Calculated properties

1. (2×2)-O/Ru(0001) (0.25 ML, hcp hollow), C atom (in C4F5; bonded to F and 2 C, and to Ru of the surface; one of 2 alike) of reacted hexafluorobutadiene (split into F (on Ru) and C4F5 (on O and Ru)), coverage 0.99 per nm²: PBEsol ΔSCF on r2SCAN+rVV10 geometries (remark: not checked against measurements; other products may be lower) core-level C 1s binding-energy shift (relative to C bonded to 2 C and F in gaseous C4F6, after adding the adsorbate-free surface's work function) -3.24 eV
2. (101)-oriented α-cristobalite SiO2 with a single-silanol surface concentration of 4.9 × 10¹⁴ cm⁻², C atom (in C9H24N3Zr; bonded to 3 H and N; 3.3 Å above the adsorbate-free surface's top heavy atom) of the adsorbed product of the step O-H* + Zr(NEtMe)4 → O-Zr(NEtMe)3* + HNEtMe, coverage 0.61 per nm²: HSE06 ΔSCF on r2SCAN+rVV10 geometries (remark: not checked against measurements; the product may have lower forms) C 1s BE shift (ref. C bonded to 3 H and N in TEMAZ gas) 0.33 eV
3. Mo(110)-(2×1) with 0.5 ML of O in threefold hollow sites, C atom (in C2H6N; bonded to 3 H and N; C-N 1.46 Å) of reacted Ta(NMe2)5 (split into C8H24N4Ta (on Mo and O) and C2H6N (on Mo)), coverage 0.89 per nm²: RPBE ΔSCF on r2SCAN+rVV10 geometries (remark: not checked against measurements; other products may be lower) C 1s BE shift (adsorbate-free surface WF added, ref. C bonded to 3 H and N in PDMAT gas) -0.35 eV
4. bare TiN(100), C atom (in C8H10O2Ru; bonded to 3 H and C; 5.6 Å above the adsorbate-free surface's top heavy atom) of the adsorbed product of the step Ru(dmbd)(CO)3 → Ru(dmbd)(CO)2* + CO* (dmbd = 2,3-dimethylbutadiene), coverage 0.86 per nm²: RPBE ΔSCF on r2SCAN+rVV10 geometries (remark: not checked against measurements; the product may have lower forms; the hole is probably overscreened in this small cell; a charge-transfer final state, so the main line may lie higher) core-level C 1s binding-energy shift (relative to C bonded to 3 H and C in gaseous Ru(dmbd)(CO)3, after adding the adsorbate-free surface's work function) -2.63 eV
5. silicon, C(Si)-N(i) pair, charge -1, atom: C with 4 Si at 1.94 to 2.02 Å, part of the defect: r2SCAN ΔSCF (remark: such values missed their lab check; one k-point can split like atoms by about 0.3 eV) ΔEB(C 1s) relative to C_Si (q = 0) -0.74 eV, initial-state C 1s binding-energy shift with respect to the C_Si defect with charge 0 -0.82 eV, final-state relaxation contribution to the C 1s BE shift (reference: C on the Si sublattice at charge 0) 0.08 eV
6. adsorbate-free Al (111) facet, C atom (bonded to 2 H, C and S) of intact adsorbed EtSH, coverage 0.91 per nm²: RPBE ΔSCF on r2SCAN+rVV10 geometries (remark: not checked against measurements) core-level C 1s binding-energy shift (relative to C bonded to 2 H, C and S in gaseous EtSH, after adding the adsorbate-free surface's work function) -1.70 eV
7. monoclinic HfO2 (P21/c), C on O's site next to C on O's site, charge -2, on the O site with 4 Hf at 2.14 to 2.25 Å and the O site with 3 Hf at 2.04 to 2.14 Å, atom: C with 1 C at 1.55 Å and 4 Hf at 2.10 to 2.72 Å, part of the defect: HSE06 ΔSCF on r2SCAN geometries (remark: such values missed their lab check) C 1s core-level shift with respect to the carbon interstitial in the +4 charge state -10.92 eV
8. polar-face SiO2/4H-SiC interface model 4, C atom (bonded to 1 C at 1.53 Å and 3 Si at 1.92 to 2.03 Å; 0.8 Å from the defect's centre; 1.3 Å into the 4H-SiC from the interface at the Si face (0001) of 4H-SiC) at a regular C-C bond (charge +2; 1.2 Å into the 4H-SiC from the interface at the Si face (0001) of 4H-SiC) in a stack: HSE06 ΔSCF (remark: atoms' shifts narrowly missed their lab check; one small model of the interface; a bond of the stack has broken) C 1s BE shift (reference: mean peak position inside defect-free 4H-SiC) 2.29 eV
9. clean NiSi(010) (Pnma setting, b the shortest axis), C atom (bonded to H and 2 C, and to Si of the surface) of intact adsorbed CoCp(CO)2, coverage 0.89 per nm²: PBEsol ΔSCF on r2SCAN+rVV10 geometries (remark: not checked against measurements; the thin slab distorts; the surface is metastable, as it has a lower form; partly dissociated, with a bond stretched by over 18%; a bond of the surface opens) core-level C 1s binding-energy shift (relative to C bonded to H, 2 C and Co in gaseous CoCp(CO)2, after adding the adsorbate-free surface's work function) -1.93 eV
10. clean AlN(10-10) slab, C atom (bonded to 2 H and C, and to Al of the surface) of intact adsorbed C2H4, coverage 1.08 per nm²: HSE06 ΔSCF on r2SCAN+rVV10 geometries (remark: not checked against measurements) C 1s CLS vs. the C site with 2 H and one C as bonded neighbors in gas-phase C2H4 -2.95 eV
11. adsorbate-free Cu (111) facet, C atom (bonded to 3 H and C; one of 3 alike) of intact adsorbed GaEt3, coverage 1.14 per nm²: r2SCAN ΔSCF on r2SCAN+rVV10 geometries (remark: not checked against measurements) C 1s core-electron binding energy shift (ΔCEBE) from C bonded to 3 H and C in an isolated GaEt3 molecule, with the adsorbate-free slab's work function added -1.51 eV, initial-state part of the C 1s shift (relative to C bonded to 3 H and C in gaseous GaEt3, after adding the adsorbate-free surface's work function) 0.68 eV, final-state (screening) part of the C 1s shift (relative to C bonded to 3 H and C in gaseous GaEt3, after adding the adsorbate-free surface's work function) -2.19 eV
12. adsorbate-free Rh (111) facet, C atom (bonded to 3 H and Si; one of 3 alike) of intact adsorbed SiMe3(NMe2), coverage 1.01 per nm²: RPBE ΔSCF on r2SCAN+rVV10 geometries (remark: not checked against measurements) C 1s BE shift from C attached to 3 H and one Si in TMSDMA vapor, after addition of the adsorbate-free substrate's work function -0.71 eV